Calculated properties

1. reaction of CrO2Cl2 with SiH2Cl2 to form CrO2(SiHCl2)Cl and HCl in the gas phase: ωB97X-D3(BJ) Cr–Cl bond distance (reacting bond, first reactant) 2.11 Å, BO_Mayer(Cr–Cl) of the reacting bond in reactant 1 1.05, net charge on the Cr atom in reactant 1 by Hirshfeld partitioning 0.70 e, H–Si interatomic distance for the bond undergoing reaction in the second reactant 1.47 Å, H–Si Mayer bond order in the second reactant (reacting bond) 0.94
2. the transition state of the gas-phase protolysis CrO2Cl2 + H2O2 → CrO2(OOH)Cl + HCl, singlet path: ωB97X-D3(BJ) r(Cr–Cl) for the bond being broken 2.77 Å, Cr-Cl Mayer bond order (breaking bond) 0.43, r(H–O) for the bond being broken 1.10 Å, H-O Mayer bond order (breaking bond) 0.62, length of the developing chromium–oxygen bond 1.97 Å, Mayer bond index for the forming Cr-O bond 0.83